Computed values

H|Ge1Si1|F at −1% strain with 15×10¹² holes per cm²
functional: VASP (PBE, rigid bands)
Stark-effect gap shift ΔEg: 29 meV